First-principles data

Task: estimate the BEEF-vdW result for the (100) surface of In4GeS3 (I4/mmm) (5.6 Å film).
Answer: work function Φ 4.66 eV

Q: What does HISS give for La₅In₃(100) surface (#140) (12.7 Å film)?
A: The DOS near E_F (about ±0.2 eV) is 0.829 states/eV per atom.

Q: What does rSCAN give for LiZrCu₂Au₂ (#44)?
A: The DOS near E_F (about ±0.4 eV) is 0.544 states/eV per atom.

Task: estimate the hybrid DFT (HSE06) result for InBN₂(110) surface (#122) (6.3 Å film).
Answer: mean distance to the closest neighbouring atom 1.670 Å, geometric slab thickness excluding atomic radii 5.341 Å and minimum atomic pair distance r_min 1.458 Å

Task: estimate the hybrid DFT (HSE06) result for a two-dimensional (2D) nanosheet of PbAt₂ (#166) (2 layers).
Answer: electron affinity 3.74 eV

Task: estimate the DFT (PBEsol) result for hcp Ag(101̄1) surface (10.9 Å film).
Answer: work function Φ 4.44 eV
Measurements on Ag (phase not stated) find a work function of 4.3 eV (average of many determinations).

Task: estimate the revTPSS result for substitutional lead on the antimony site (Pb_Sb) (site 2 of 3) in a sheet of BiSb₃SeTe₅ (1 in 6) (remark: doubtful).
Answer: work function Φ 5.13 eV

Q: What does r2SCAN+D3(BJ) give for Li₂IrBr₆ (#162)?
A: The total magnetic moment per atom is 0.11 Bohr magnetons per atom.

Task: estimate the DFT (r2SCAN) result for Sb substituting for Si in LiAlSi (F-43m) (1 in 16).
Answer: a-axis lattice constant 5.946 Å, mean dopant–neighbour distance over the 8 closest atoms 2.746 Å and ΔV_atom/V_atom 1.417 %

Task: estimate the hybrid DFT (HSE06) result for substitutional potassium on the barium site (K_Ba) in BaYB₁₂ (#225) (1 in 4).
Answer: DOS near E_F (about ±0.4 eV) 0.057 states/eV per atom

Q: What does DFT (r2SCAN) give for a film, in (100) orientation, of LaPdGaAl₂ (about 9 Å thick ({100} on the underlying tetragonal axes), with Si for the outermost Al)?
A: The work function Φ is 3.83 eV.

Q: What does DFT (r2SCAN) give for substitutional phosphorus on the sulfur site (P_S) in UOS (#129) (1 in 8)?
A: The energy of substitution is 2.38 eV.

Task: estimate the TASK result for substitutional tantalum on the titanium site (Ta_Ti) in Gd₂Ti₂O₇ (#227) (1 in 8) (remark: doubtful).
Answer: total spin moment per cell 56.02 Bohr magnetons and largest on-site spin moment 6.746 Bohr magnetons

Task: estimate the r2SCAN+rVV10 result for substitutional carbon on the nitrogen site (C_N) (6-fold site) in Ba₂VN₃ (#63) (1 in 18).
Answer: energy of substitution 3.30 eV

Task: estimate the DFT (PBEsol) result for Si substituting for Co in L10 CoPt (P4/mmm) (1 in 16) (remark: doubtful).
Answer: total spin moment per cell 33.01 Bohr magnetons

Q: What does hybrid DFT (HSE06) give for SrMgAu₅(100) surface (#119) (7.1 Å film) (remark: doubtful: it includes the strain energy of another functional's geometry)?
A: The surface energy is 0.88 J/m².